{"formula": "UNi2P2", "sg": "I4/mmm", "case": "neutral P vacancy, 25-atom cell", "xc": "optPBE-vdW", "density of states within about 0.4 eV of the Fermi energy [states/eV per atom]": 1.282, "spin polarization near the Fermi level [%]": 47.86, "net spin magnetization integrated over the cell [μ_B]": 7.908, "largest local magnetic moment (spin contribution) [μ_B]": 1.601}